At the r2SCAN meta-GGA level, TiTaCN [No. 160] shows a DOS near EF (about ±0.4 eV) of 0.324 states/eV per atom.